Simulation summary

O-site N near the a-Al2O3/a-InGa3Zn2O8 interface, 0.2 Å into the amorphous InGa3Zn2O8 from interface 1, at a site bonded to 1 Al + 1 Ga + 1 Zn
functional: r2SCAN meta-GGA
remark: one site in one model; the glass itself may hold the carrier; a nearby site is lower; a lower state of another sort isn't counted; includes a wider rearrangement of the stack; not converged with the cell's size; the same calculation in HSE06 missed its lab check
trap energy E_T − E_V for the +4/+3 transition, with respect to the a-InGa3Zn2O8 valence band: 0.50 eV
trap energy E_T − E_V for the +3/+2 transition, with respect to the a-InGa3Zn2O8 valence band: 0.98 eV